Simulation summary

- ReB3 (rhenium boride) in R-3m: MACE-MPA-0 (machine-learned potential) ΔH_f 0.01 eV atom⁻¹
- TaNbCN in P6_3mc: PBEsol elastic stiffness constant C33 613.8 GPa, elastic stiffness constant C44 175.7 GPa, isotropic Poisson ratio (VRH) 0.257, longitudinal acoustic velocity (polycrystalline average) 7.053 km/s, aggregate shear-wave velocity V_S 4.036 km/s, Debye temperature Θ_D from the average sound velocity 600.9 K
- Ca4AsPO in I4mm: vdW-DF average volume per atom 23.2 Å^3/atom
- AgAcPH in P4/nmm, shear strain of +1.2% between the [100] and [001] directions: PBEsol lowest zone-center optical phonon frequency (negative if imaginary) 74.78 cm⁻¹
- Sr2Bi2O7 (strontium bismuth oxide) in Imma, -1% biaxial strain parallel to (010): r2SCAN+D4 strain energy E_s 1.903 meV per atom, average in-plane stress (tensile positive) -2.043 GPa
- intermetallic LaTaNbCu2 in I-4m2, cell parameters taken from LaTaNbIr2: optB88-vdW DOS near E_F (about ±0.2 eV) 1.343 states/eV per atom
- BiSbSe2Te in Cm: optB86b-vdW (remark: doubtful: it includes the strain energy of another functional's geometry) ΔH_f -0.29 eV atom⁻¹
- Ga2B4As3Bi3 in P3m1: MACE-MPA-0 (machine-learned potential) average volume per atom 20.3 Å^3/atom
- YCr2SiP in I4mm: r2SCAN (remark: not the ground state) lowest zone-center optical phonon frequency (negative if imaginary) 155.4 cm⁻¹
- intermetallic MoIr in P4/mmm: PET-MAD-S 1.6 (machine-learned potential) lowest zone-center optical phonon frequency (negative if imaginary) 125.9 cm⁻¹
- intermetallic Ta3Pd in Cmmm: EAM (force field) (remark: doubtful: it relaxed to a cell whose proportions differ from the given one's by over 8%) arithmetic mean of the Voigt and Reuss shear moduli 53.15 GPa, Young's modulus (Voigt–Reuss–Hill average) 144.9 GPa, isotropic Poisson ratio (VRH) 0.363, longitudinal acoustic velocity (polycrystalline average) 4.018 km/s, aggregate shear-wave velocity V_S 1.865 km/s, Debye temperature Θ_D from the average sound velocity 240.2 K
- LiRbTe in F-43m: PET-OMAD-S (machine-learned potential) lowest zone-center optical phonon frequency (negative if imaginary) 103.3 cm⁻¹